Formula & System & Method & Remark & Thermochemical onset at 0 K [eV] \\
\hline
gas-phase ion-pair formation e⁻ + BCl2(OiPr) → BCl(OiPr)⁺ + Cl⁻ + e⁻ & - & ωB97M-V//ωB97X-D3(BJ) & not checked against measurements & 7.78 \\
dissociative (e,2e) ionization of gas-phase C(OH) to OH⁺ and neutral C & - & CCSD(T)//ωB97X-D3(BJ) & not checked against measurements & 18.36 \\
electron-induced loss of a singly charged hydrogen cation from gas-phase HC$_3$N leaving neutral NCCC and 2 free electrons & parent molecule: cyanoacetylene & B2GP-PLYP-D3(BJ)//ωB97X-D3(BJ) & this method's mean absolute error is over its lab check's limit; spin-contaminated & 19.49 \\
gas-phase dissociative ionization e⁻ + Nb(NtBu)Cl3 → Nb(NtBu)Cl2 + Cl⁺ + 2 e⁻ & - & PBE0-D3(BJ)//ωB97X-D3(BJ) & not checked against measurements & 17.54 \\
gas-phase ion-pair formation e⁻ + GeCl(NMe2)2 → Ge(NMe2)2⁺ + Cl⁻ + e⁻ & - & ωB97M-V//ωB97X-D3(BJ) & not checked against measurements & 5.96 \\
the gas-phase dissociative ionization e⁻ + CFClI2 → CFClI⁺ + I + 2 e⁻ & - & PBE0-D3(BJ)//ωB97X-D3(BJ) & - & 9.68 \\
the gas-phase ion-pair formation e⁻ + ZrPhCl3 → ZrPhCl2⁺ (rearranged) + Cl⁻ + e⁻ & - & ωB97M-V//ωB97X-D3(BJ) & not checked against measurements & 8.18 \\
electron-attachment-induced dissociation of gaseous AlBr into Br⁻ and a neutral aluminum atom & - & ωB97M-V//ωB97X-D3(BJ) & not checked against measurements & 1.30 \\
dissociative electron ionisation of an isolated SnF$_2$Br molecule into SnFBr⁺, atomic fluorine and 2 outgoing electrons & - & r2SCAN-D4//ωB97X-D3(BJ) & not checked against measurements & 12.99 \\
gas-phase dissociative ionization e⁻ + c-C4H3F5 → C4H3F4 (SMILES F[C]1CC(F)C1(F)F) + F⁺ + 2 e⁻ & parent molecule: 1,1,2,2,3-pentafluorocyclobutane & r2SCAN-D4//ωB97X-D3(BJ) & - & 22.43 \\
electron-induced loss of a singly charged chlorine cation from gas-phase NiClBr leaving neutral NiBr and 2 free electrons & - & ωB97M-V//ωB97X-D3(BJ) & not checked against measurements & 16.63 \\
gas-phase dissociative ionization e⁻ + SnH2(iPr) → SnH(iPr)⁺ + H + 2 e⁻ & - & r2SCAN-D4//ωB97X-D3(BJ) & not checked against measurements & 9.55 \\
gas-phase dissociative ionization e⁻ + Ga(NMe2)3 → Ga(NMe2)2 + NMe2⁺ + 2 e⁻ & - & ωB97M-V//ωB97X-D3(BJ) & not checked against measurements; a ground state's spin is unsure; the ion is taken intact, though it has a lower isomer & 11.99 \\
gas-phase dissociative electron attachment e⁻ + IrCp(PMe3) → Ir(PMe3) + Cp⁻ & - & B2GP-PLYP-D3(BJ)//ωB97X-D3(BJ) & not checked against measurements & 1.36 \\
gas-phase dissociative electron attachment e⁻ + (CH2SiH2)3 → C3H11Si3⁻ (SMILES [CH]1[SiH2]C[SiH2]C[SiH2]1) + H & parent molecule: 1,3,5-trisilacyclohexane & r2SCAN-D4//ωB97X-D3(BJ) & not checked against measurements & 2.25 \\
gas-phase dipolar dissociation e⁻ + Mo(CO)$_2$ → Mo(CO)⁻ + CO⁺ + e⁻ & - & B2GP-PLYP-D3(BJ)//ωB97X-D3(BJ) & not checked against measurements; a ground state's spin is unsure & 15.41 \\
gas-phase dissociative electron attachment e⁻ + SiF3(hfac) → SiF3⁻ + hfac & hfac: hexafluoroacetylacetonato & r2SCAN-D4//ωB97X-D3(BJ) & not checked against measurements & 2.26 \\
gas-phase dissociative ionization e⁻ + RuCpH(CO)2 → RuCp(CO)2 + H⁺ + 2 e⁻ & - & PBE0-D3(BJ)//ωB97X-D3(BJ) & not checked against measurements & 16.70 \\
formation of the weakly bound complex SnH$_2$⁺ plus free C$_2$H$_4$ and 2 outgoing electrons by electron impact on gas-phase SnH$_2$(C$_2$H$_4$) & - & CCSD(T)//ωB97X-D3(BJ) & not checked against measurements & 8.25 \\
gas-phase dissociative electron attachment e⁻ + SiMe2Br2 → SiMeBr2⁻ + CH3 & - & r2SCAN-D4//ωB97X-D3(BJ) & not checked against measurements & 1.38 \\
the gas-phase dissociative ionization e⁻ + Ga(GeH3)Cl2 → GaCl2⁺ + GeH3 + 2 e⁻ & - & CCSD(T)//ωB97X-D3(BJ) & not checked against measurements & 11.00 \\
the gas-phase ion-pair formation e⁻ + RhCl(PF3) → Rh(PF3)⁺ + Cl⁻ + e⁻ & - & PBE0-D3(BJ)//ωB97X-D3(BJ) & not checked against measurements; a ground state's spin is unsure & 7.45 \\
electron-impact polar dissociation of W(NH$_2$) gas to NH$_2$⁻ + W⁺ & - & PBE0-D3(BJ)//ωB97X-D3(BJ) & not checked against measurements; a ground state's spin is unsure & 10.73 \\
gas-phase dissociative ionization e⁻ + pyrimidine → C4H3N2⁺ (SMILES [c]1cncnc1) + H + 2 e⁻ & - & PBE0-D3(BJ)//ωB97X-D3(BJ) & - & 13.69 \\